Relaxed structures from a DFT study of the aqueous cleavage of the Si-O bond of Si(C2H5)(CH3)2-OSiH3 (a cluster model of a silylated oxide or low-k film) by OH⁻; 3 further explicit waters

They can include metastable forms and fragments. Learned potentials proposed many of the starting structures.

The reactants' complex (4 C, 21 H, 5 O and 2 Si atoms, charge -1, singlet), relaxed in B3LYP-D4 in a continuum of water:
32
pbc="F F F"
C -0.781 2.713 1.099
C -0.359 2.654 -0.377
Si 0.194 0.97 -0.97
C 1.689 0.363 -0.045
C 0.472 0.961 -2.811
O -1.056 -0.121 -0.634
Si -2.648 -0.26 -1.065
O 0.702 -3.067 1.863
O 3.154 -2.244 2.138
O -0.854 -0.978 2.228
O 0.03 -2.9 -0.669
H 0.034 2.39 1.768
H -1.07 3.733 1.401
H -1.644 2.056 1.298
H 0.475 3.356 -0.567
H -1.187 2.994 -1.025
H 2.541 1.035 -0.239
H 1.511 0.342 1.041
H 1.973 -0.651 -0.369
H 0.759 -0.043 -3.162
H -0.438 1.268 -3.353
H 1.279 1.662 -3.081
H -3.321 1.058 -0.97
H -3.283 -1.22 -0.135
H -2.755 -0.763 -2.456
H 0.451 -3.874 2.334
H 3.148 -1.399 1.665
H 2.2 -2.59 2.049
H -0.275 -1.802 2.129
H -0.93 -0.638 1.32
H 0.285 -3.021 0.303
H -0.295 -1.985 -0.709

The products' complex (4 C, 21 H, 5 O and 2 Si atoms, charge -1, singlet), relaxed in B3LYP-D4 in a continuum of water:
32
pbc="F F F"
C 0.366 0.581 -2.51
C 1.08 1.144 -1.272
Si 1.461 -0.122 0.06
C 2.041 0.748 1.609
C 2.721 -1.36 -0.54
O -2.009 0.307 1.179
Si -2.296 1.812 0.677
O -1.057 0.025 3.651
O -3.373 -1.674 -0.063
O -1.024 -2.704 -1.384
O 0.086 -1.011 0.398
H -0.625 0.174 -2.249
H 0.941 -0.238 -2.974
H 0.211 1.352 -3.283
H 2.038 1.616 -1.561
H 0.478 1.954 -0.823
H 1.266 1.438 1.981
H 2.952 1.338 1.412
H 2.269 0.025 2.41
H 3.674 -0.859 -0.781
H 2.924 -2.123 0.23
H 2.37 -1.877 -1.448
H -2.327 1.932 -0.814
H -3.612 2.337 1.162
H -1.263 2.785 1.152
H -0.103 0.16 3.55
H -2.661 -2.097 -0.585
H -2.905 -0.934 0.412
H -0.933 -2.291 -2.256
H -0.545 -2.09 -0.767
H -1.421 0.138 2.725
H -0.727 -0.484 0.7

An intermediate (4 C, 21 H, 5 O and 2 Si atoms, charge -1, singlet), relaxed in B3LYP-D4 in a continuum of water:
32
pbc="F F F"
C -0.918 2.519 -0.311
C -0.239 1.729 0.818
Si 0.642 0.152 0.214
C 1.745 -0.761 1.457
C 0.304 -0.55 -1.512
O 2.057 1.112 -0.512
Si 3.015 2.316 -0.034
O -2.937 -3.279 -1.249
O -0.866 -0.952 0.845
O -3.179 -0.623 -0.351
O -0.607 -3.513 0.308
H -1.391 3.447 0.054
H -0.195 2.805 -1.093
H -1.706 1.924 -0.803
H 0.505 2.378 1.316
H -0.984 1.481 1.592
H 1.881 -1.806 1.128
H 2.743 -0.312 1.57
H 1.272 -0.804 2.452
H -0.57 -1.212 -1.579
H 1.189 -1.114 -1.853
H 0.168 0.277 -2.228
H 4.313 2.278 -0.77
H 2.424 3.666 -0.285
H 3.344 2.272 1.423
H -3.111 -2.339 -1.019
H -0.999 -0.841 1.797
H -2.105 -3.472 -0.76
H -2.282 -0.695 0.112
H -3.053 0.048 -1.037
H 0.199 -3.603 -0.221
H -0.66 -2.528 0.534
